{"compound": "InGaTeSe", "space_group": "P-6m2", "method": "HSE06", "calculated bandgap energy [eV]": 1.08}
{"compound": "tetragonal Sc₂IrO₆", "space_group": "P4₂/mnm", "method": "r2SCAN", "ρ_calc [g/cm³]": 5.98, "decomposition energy (negative if stable) [meV/atom]": 47, "cohesive energy [eV/atom]": 6.00}
{"compound": "rhombohedral Ba₂Pt₃", "space_group": "R-3m", "method": "r2SCAN", "average volume per atom [A^3/atom]": 25.5}
{"compound": "CuPaF6", "space_group": "R-3", "method": "r²SCAN+rVV10", "ρ_calc [g/cm³]": 5.82, "decomposition energy (negative if stable) [meV/atom]": 95, "cohesive energy [eV/atom]": 5.32}
{"compound": "monoclinic V₂O₃(OH)₂", "space_group": "C2/m", "method": "HSE06", "calculated minimum direct energy gap [eV]": 2.54}
{"compound": "rhombohedral arsenic(III) selenide", "space_group": "R-3m", "method": "r²SCAN+D4", "formation energy from the elements [eV/atom]": -0.10, "measured": "As2Se3 (monoclinic, P21/c): formation enthalpy = -102.5 kJ/mol, or -0.2125 eV/atom (298.15 K)"}
{"compound": "monoclinic Mg₃SeS₂", "space_group": "Cc", "method": "HSE06", "calculated bandgap energy [eV]": 4.07}
{"compound": "tetragonal BiCo₂O₆", "space_group": "P4₂/mnm", "method": "the RPA on formation and cohesion (on r²SCAN's orbitals)", "remark": "from ferromagnetic hcp Co", "random-phase-approximation (RPA) formation energy [eV/atom]": -0.88}